First-principles data

With GGA-PBEsol, we obtain for MgHgZn2Te4 (I-42m) an atomic volume of 30.8 A^3/atom.

With GGA-PBEsol, we obtain for a (3 1 1)-oriented surface of fluorite calcium fluoride (9.8 Å thick film) an electron affinity of 1.46 eV.

With r²SCAN, we obtain for a neutral zinc vacancy (V(Zn)) (site 3 of 3) in As₃CdCsZn₃ (Pmm2, orthorhombic) (32-atom supercell, elemental reference states) a formation energy of 1.30 eV.

With PBEsol+SOC, we obtain for a (1 0 0)-oriented surface of CoCuNi₂ (I4/mmm, tetragonal) (5.2 Å thick film) a density of states within about 0.2 eV of the Fermi energy of 1.373 states/eV per atom, a maximum local spin moment of 1.910 μ_B and a maximum on-site orbital magnetic moment (absolute value) of 0.140 μ_B.

Calculations on the (10-10) surface of UAu2 (P6/mmm) (16.6 Å film) with GGA-PBEsol (remark: not the ground state) yield an E_vac − EF of 4.76 eV.

Calculations on NaAg4Cl5 (I4/mmm) with HSE06 yield a computed bandgap of 2.66 eV.

Calculations on a hydrogen-for-oxygen substitution (H(O)) in α-cristobalite silica (P4₁2₁2, tetragonal) (sublattice concentration 1/32) with r²SCAN yield a net spin magnetization integrated over the cell of 1 μ_B and a maximum local spin moment of 0.144 μ_B.

Calculations on the (010) surface of Cs2In2As2O (C2/m) (10.8 Å film) with GGA-PBEsol yield an IP of 3.87 eV.